## p(2×2) asymmetric-dimer reconstruction of clean Ge(100), C atom (bonded to H and 2 C; one of 4 alike) of intact adsorbed benzotriazole, surface coverage 0.78 nm⁻²
HSE06 ΔSCF on r²SCAN+rVV10 geometries results
remark: not checked against measurements; less sure, as electrons probably drifted into a level that the hole pulls down
core-level C 1s binding-energy shift (relative to C bonded to H and 2 C in gaseous benzotriazole, a mean over 4 such atoms): -0.19 eV

## beta-gallium sesquioxide (C2/m), (S_O–S_O) defect complex, charge +2, on the O site with 3 Ga at 1.84 to 1.94 Å, atom: O with 4 Ga at 1.90 to 2.09 Å, 3.0 Å from the defect
r2SCAN results
QTAIM atomic charge of O in the ground state: -1.29 e
O Bader charge variation ΔQ with respect to the perfect lattice: 0.02 e

## InAl3As4 (P-43m), W_i center, atomically ordered alloy
HSE06 results
remark: a lower state may be missing; this method missed its lab check on levels
300 K emission peak width (FWHM) for capture of a VBM hole by the 0 charge state: 0.23 eV

## the aqueous cleavage of the Sn-O bond of Sn(OH)3-OZn(OH)(H2O)2 (a cluster model of an oxide of In, Ga, Zn or Sn, such as IGZO or ITO) by HF with H3O⁺, 3 further explicit waters, etchant at 1 mol/L, its parts already together, a path on which the metal first binds the new group
ωB97M-V/C-PCM//B3LYP-D4 results
remark: this method missed its lab check; includes the metal's uptake of water; the metal may hold too few waters; forms with a further bridge, which can be much lower, were left out
G_rel of the product complex (25 °C, reference: infinitely separated reactants): -209.2 kJ/mol

## α-cristobalite SiO2(101) with 4.9 single silanols per nm², band of the antisymmetric C-H stretch of CH3 bonded to Al (4 modes per cell) at the reacting site after the step Hf-O-H* + AlMe3 → Hf-O-AlMe2* + CH4 (earlier: HfCl4 binds at O-H and loses Cl as HCl, then H2O replaces the grafted group's Cl with OH, releasing HCl (three times)), 1.6 nm² cell
PBEsol results
remark: not checked against measurements; the product may have lower forms; rough, from few k-points
infrared intensity per cell, sum of the two in-plane polarizations: 42 km/mol

## initially bare Al(111), then modified (added O: 3.6 per nm²), recoil ejection of Al from the surface, kick along the outward normal to the Al atom, which has 6 Al-Al and 2 Al-O bonds to the surface and lies 0.61 Å below the highest atom, 0.83 nm² cell at 0 K
r²SCAN molecular dynamics results
remark: this method missed its lab check on differences between elements' cohesive energies
minimum recoil kinetic energy needed to escape the surface: 6.66 eV
threshold recoil energy as a multiple of the removal energy without relaxation: 1.07

## a shorted capacitor of polar (Pca21) Hf0.5Zr0.5O2 (001) between Mo(110) electrodes, 8 cation planes thick, ordered alloy, bcc Mo strained to fit the film, abrupt single-domain model, polarization counted from cubic fluorite, with Nb in place of all the outermost cations and 1/2 O added for each outermost cation at its top interface, at the bottom electrode
TASK on r²SCAN+rVV10 geometries results
remark: the same calculation in r2SCAN+rVV10 missed its lab check; includes any change in the interface's bonding
electron barrier with polarization pointing away from the electrode minus that with it pointing toward the electrode: 0.11 eV

## bare (001) surface of the monoclinic polymorph of ZrO2, ordered monolayer of the sulfonic acid C10H5F17O3S (R-SO3H → RSO3* + H*, R = 1H,1H,2H,2H-perfluorodecyl, H* on a surface anion)
r²SCAN+rVV10 on rev-vdW-DF2 geometries results
remark: not checked against measurements; the surface may rebuild to a lower form; a small difference, which magnifies errors; at one density or more, includes a rearrangement of the surface
reaction energy per additional molecule as coverage goes from 1.86 to 2.48 nm⁻² (negative if favourable): -3.6 eV
reaction energy per additional molecule as coverage goes from 2.48 to 3.73 nm⁻² (negative if favourable): -3.8 eV

## 3C-carborundum (F-43m), Mo_Si center, 3C polytype, charge 0, spin 1, about Td symmetry, nucleus: C with 3 Si at 1.87 Å and 1 Mo at 2.03 Å, 2.03 Å from the atom with the most spin, mean of 4 alike
DD-PBE0 on HSE06 geometries results
isotropic ¹³C hyperfine coupling constant: -12.7 MHz
axial component b of the carbon-13 hyperfine tensor (A∥ = a + 2b): -0.31 MHz
spin density integrated over the atom's Voronoi cell: 0.036 electrons

## boron nitride (BN) (F-43m), silver interstitial migration, path: the lowest for long-range travel, charge +1
PBEsol results
remark: not checked against measurements
activation barrier for hopping: 1.74 eV
pressure derivative of the migration barrier, dE_m/dP: 2.9 Å³
lowest slope of migration energy vs. tensile biaxial strain in the (001) plane among hop orientations: -141 meV/%
highest slope of migration energy vs. tensile biaxial strain in the (001) plane among hop orientations: -76 meV/%
min. dE_m/dε over orientations (uniaxial stress ∥ [110], tensile ε > 0): -315 meV/%
max. dE_m/dε over orientations (uniaxial stress ∥ [110], tensile ε > 0): 238 meV/%

## Si-O bond breaking by H2O, with assistance from NH3, in the water-solvated Si(OSiH3)(OH)F-OSiH3 cluster model of SiO2, associative pathway, 3 additional explicit waters, etchant concentration 1 mol/L
ωB97M-V/SMD//B3LYP-D4 results
remark: this method missed its lab check
E_el(reactant complex) − E_el(separated reactants): -65.2 kJ/mol
electronic energy ΔE of transition state 1 (hydrogen transfer and Si–O bond formation) referenced to the free reactants: -23.7 kJ/mol
electronic energy of INT (adduct) relative to infinitely separated reactants: -75.1 kJ/mol
ΔE_elec of the Si–O bond-breaking transition state TS2 vs. separated reactants: -32.6 kJ/mol
electronic energy ΔE of the product complex referenced to the free reactants: -58.7 kJ/mol

## ferroelectric lithium metatantalate, Cu_Ta center
r2SCAN results
nearest-neighbour Cu–O distance, charge state -4: 2.07 angstrom
Cu dopant offset from the lattice site at q = -4: 0.07 angstrom

## H transfer from adsorbed CH3C(CH2)NCHCH to the Ni/Si-terminated NiSi(010) surface (unit cell with b < a < c) to give CH2C(CH2)NCHCH* and H*
harmonic transition-state theory on rev-vdW-DF2 results
remark: this method missed its lab check on barriers
log10(k_f/s⁻¹) at 200 °C: 5.9
log10(k_f/s⁻¹) at 300 °C: 7.0
log10(k_f/s⁻¹) at 400 °C: 7.8
log₁₀(k_−1/s⁻¹), reverse step, per site with θ = 1 for each reacting adsorbate, T = 300 °C: 5.7

## initially clean Si(111)-(2×2) adatom–rest-atom surface after adsorption of 15.6 Br atoms per nm², reaction Br(g) → Br(surface), 1.53 nm² surface cell
RPBE//r²SCAN+rVV10 results
remark: r2SCAN+rVV10 missed its lab check on metals; a rebuilt layer, which a real surface needn't reach
mean energy change of the reaction on going from zero to this coverage: -2.20 eV

## Si on C(111) diamond fully capped with H (one per top C atom), single-adatom limit
transition-state theory on r²SCAN+rVV10 results
remark: this method missed its lab check on barriers; the prefactor is assumed, and may be tenfold off; only a scale, as the barrier is under 3 kT
Γ_hop per path in the easiest direction at 100 °C: 3.9e+11 s⁻¹
Γ_hop per path in the easiest direction at 250 °C: 1.3e+12 s⁻¹
Γ_hop per path in the easiest direction at 400 °C: 2.7e+12 s⁻¹

## cubic gallium monophosphide, (N_P–Vac_P) defect complex, charge 0, spin 1/2, about C1 symmetry, nucleus: Ga with 1 N at 2.06 Å and 2 P at 2.44 to 2.45 Å, with the most spin
PBEsol on HSE06 geometries results
remark: this charge is never the stable one
spin density integrated over the atom's Voronoi cell: 0.344 electrons

## amorphous 1:1:2 indium-gallium-zinc oxide, O atom (bonded to 1 In, 1 Ga and 1 Zn at 1.82 to 2.06 Å), non-defective cell, melt-quench realization 7
r2SCAN results
remark: such values missed their lab check; a learned potential made the glass
¹⁷O quadrupolar coupling constant C_Q: 5.00 MHz
quadrupole asymmetry parameter η: 0.44

## reaction Ru(CH2CHCHCH2)(PhEt)* → Ru(cyclo[C(CHCH3)CHCHCHCHCH])(CH2CHCHCH2)* + H* on Ru(0001) precovered with 7.5 NH per nm², 1.59 nm² cell, PhEt: ethylbenzene
harmonic transition-state theory on rev-vdW-DF2 results
remark: this method missed its lab check on clean surfaces' barriers; an adsorbate's ring lies on the surface, and has nearly left its metal; the layer has a lower arrangement that the search missed; may be too fast, as any rise to the separated fragments isn't counted
log10(k_f/s⁻¹) at 200 °C: 7.9
log10(k_f/s⁻¹) at 300 °C: 8.7
log10(k_f/s⁻¹) at 400 °C: 9.3

## pristine Ir(111), ordered monolayer of the thiol C10H5F17S (R-SH → RS* + ½ H2, R = 1H,1H,2H,2H-perfluorodecyl), surface density 2.24 molecules per nm², 1 in each cell
rev-vdW-DF2 results
remark: this kind of calculation missed its lab check; such changes were mostly too negative
work-function modification Δϕ due to the coating: -0.50 eV

## a-InGaZnO4 (6.9 OH/nm²), gain peak (mostly the Si-H stretch of SiH3 bonded to O; the highest in wavenumber of 3 such) in the infrared difference spectrum (after less before, reacting groups only, field normal to the surface, 20 cm-1 line width) of the step O-H* + SiH3(NiPr2) → O-SiH3* + HNiPr2, cell area 1.2 nm²
r²SCAN+rVV10 results
remark: not checked against measurements; one small patch, and a learned potential made the glass; the product may have lower forms
increase in infrared intensity per cell (equivalent single line of the same height): 35 km/mol

## amorphous 3:2:1 indium-gallium-zinc oxide, O atom (neighbours In at 2.03 Å (which has 4 O), Ga at 2.12 Å (4 O), In at 2.15 Å (6 O), In at 2.28 Å (5 O); 2.33 Å from the defect) at an O vacancy holding one H (charge +1; as H on metal; the missing O was bonded to 1 In, 1 Ga and 1 Zn; nearest metals Ga at 1.8 Å, Zn at 1.9 Å, In at 2.3 Å, Ga at 3.2 Å and Ga at 3.5 Å)
LAK ΔSCF on r²SCAN geometries results
remark: not checked against measurements; a learned potential made the glass; without the cell's charged background, about 0.2 eV higher per unit of positive charge
O 1s core-level binding energy shift relative to the O average in the defect-free film: 0.60 eV

## reaction Co(iPr-dad)2(g) + Si2H6(g) → CoSi2(s) + 2 iPr-dad(g) + 3 H2(g), iPr-dad: 1,4-diisopropyl-1,4-diazabutadiene
r²SCAN+rVV10//rev-vdW-DF2 results
remark: this method missed its lab check, putting depositions too far uphill
electronic reaction energy ΔE_r: -0.80 eV
ΔG_rxn (200 °C, each gas at 1 bar): -2.80 eV
ΔG_rxn (300 °C, each gas at 1 bar): -3.18 eV
ΔG_rxn (400 °C, each gas at 1 bar): -3.56 eV

## monoclinic hafnium(IV) oxide (P2_1/c), (Nb_Hf–Sn_Hf) defect complex, charge -2, spin 1/2, about C1 symmetry, nucleus: Nb with 7 O at 1.95 to 2.28 Å, part of the defect and with the most spin
r²SCAN on HSE06 geometries results
remark: not checked against measurements
⁹³Nb NQCC: -97.8 MHz

## Ni substituting for Si at the coincidence interface of C54 TiSi2(001) with Si-terminated 3C-SiC(111), one solute atom per 0.59 nm², matched at 3:7 surface cells, rotated by 10.7°, SiC strained by 1.6% and 1%, with a the shortest axis and c the longest
r2SCAN results
remark: this method missed its lab check; an idealized interface, with no sites tried inside the SiC
free-surface minus interface segregation energy per solute atom (Rice-Wang, negative = embrittling), with the solute on the TiSi2 fracture surface: 0.03 eV
ΔW_sep (solute on the TiSi2 fracture surface): 0.01 J m⁻²